At the r²SCAN with a full core hole level, an O atom (of a hydroxyl; neighbours Zn at 1.89 Å (which has 4 O), Zn at 1.93 Å (4 O); H at 0.977 Å; 0.98 Å from the defect) at interstitial H (charge +1; as a hydroxyl; nearest metals Zn at 2.4 Å, Zn at 2.5 Å, Zn at 2.6 Å, In at 2.8 Å and In at 3.6 Å) in amorphous In-Ga-Zn oxide (In:Ga:Zn = 4:2:3) (remark: such values missed their lab check; a learned potential made the glass; includes a lasting rearrangement of the glass) shows an O K-edge XAS onset shift vs. the same atom in the defect-free structure of 2.08 eV and an O K-edge absorption centroid shift relative to the same atom without the defect of 1.01 eV.
At the rev-vdW-DF2 level, a bilayer of WSSe (Se-W-S from the bottom) on MoSSe (S-Mo-Se from the bottom) in AbA CaC stacking (atomic planes listed from the bottom, A/B/C for anions, layers strained to share one in-plane unit cell) (remark: not checked against measurements; sensitive to the choice of valence shells) shows a ΔE relative to AbA BcB stacking of -0.87 meV per unit cell and a van der Waals gap (distance between facing atomic planes) of 3.222 angstrom.
At the r²SCAN+rVV10 level, an isolated Cu adatom at an Bi-alloyed B-type step edge on Cu(111) (Bi in alternate edge sites) (remark: this method missed its lab check on barriers; the adatom is metastable, as it's lower once it enters or rearranges the surface; it may sink or react before it hops; the adatom is partly embedded, or the surface buckles under it; the added element's arrangement is assumed) shows a barrier to adatom hopping along the ascending step edge, on the lower terrace side of 0.303 eV.
According to r²SCAN+rVV10, I-covered NiAl(110) at a coverage of 13.0 I atoms/nm², starting from the clean surface (0.92 nm² surface cell) (remark: a rebuilt layer, which a real surface needn't reach; this method missed its lab check on level shifts) has a work function Φ of 4.88 eV and a change in surface work function compared with the surface before modification of 0.01 eV.
According to DFT-PBEsol, HfO2 (polar orthorhombic Pca2₁) doped with Ca on 6.25% of the cation sublattice and charge-balanced by vacancies on 3.12% of O sites ((111) thin film under -2% epitaxial strain, equal biaxial, one Hf30Ca2O62 SQS supercell, single-domain, Cartesian 1 along the longest lattice vector of the polar cell, 3 along +P with fluorite as the zero of polarization) (remark: not checked against measurements) has a d33,eff of a clamped film along the film normal of -3.84 pm/V.
According to ωB97M(2) with measured sublimation enthalpies and rev-vdW-DF2's formation energy of the solid, the reaction 2 Ru(C6H6)(chd)(g) + 3 SiH4(g) → Ru2Si3(s) + 2 C6H6(g) + 6 C2H2(g) + 8 H2(g) (chd: 1,3-cyclohexadiene) (remark: the same calculation in ωB97M-V missed its lab check) has a Δ_rH(298 K) of 8.34 eV.
According to RPBE + defect scattering theory, copper at the titanium position (CuTi) in Al3Ti (I4/mmm) (D0_22 structure) (remark: not checked against measurements) has an average residual resistivity per at.% over crystal directions, dilute limit of 45.0 μΩ cm per at.%.
At the ωB97M-V/C-PCM//B3LYP-D4 level, the aqueous reaction HF + Ga(OH)2(AsH2)(H2O) → AsH3 + GaF(OH)2(H2O) (undissociated molecules at 1 mol/L in pure water, no explicit solvent) (remark: checked against only a few measurements) shows a Δ_rG(25 °C) of -43.2 kJ mol⁻¹.
At the PBEsol on HSE06 geometries level, a germanium–germanium defect pair (GeSi–GeSi) in alpha-quartz SiO2 (P3221) (charge -1, spin 1/2, about C1 symmetry, nucleus: Ge with 4 O at 1.79 to 1.92 Å, part of the defect and with the most spin) (remark: this charge is never the stable one; the sign means little, as η is near 1) shows an e²qQ/h of ⁷³Ge of -27.0 MHz.
According to r²SCAN+rVV10, t-Hf0.5Zr0.5O2:Ba (P42/nmc) with 6.25% Ba on the cation sublattice and 3.12% charge-compensating V_O on the O sublattice (polar-phase (111) in-plane lattice, ε_∥ = +2%, this phase in its lowest-energy epitaxial orientation, single quasirandom Hf15Zr15Ba2O62 supercell) (remark: not checked against measurements; the tetragonal cell is distorted, and is tetragonal only on average) has a mean optical dielectric constant of 4.80.
According to DFT-r2SCAN, near-interfacial V_O defect containing 2 added H atoms, a-Al2O3 on a-InGaZnO4 (distance from interface 2 into the amorphous InGaZnO4: 0.7 Å) (remark: one site in one model; not checked against measurements) has a total binding energy with respect to 2 isolated H atoms (positive = stable), with the charge state held at 0 of 5.16 eV.
At the r²SCAN-D4//ωB97X-D3(BJ) level, the gas-phase dissociative ionization e⁻ + PH2(OEt) → PH(OEt)⁺ + H + 2 e⁻ (remark: not checked against measurements) shows a thermodynamic threshold energy at 0 K of 10.99 eV.